Simulation summary

At the linear response in PBEsol, with spin-orbit coupling level, Au1 La1 Tl2 (No. 139) shows an EPC constant λ calculated with SOC of 1.21.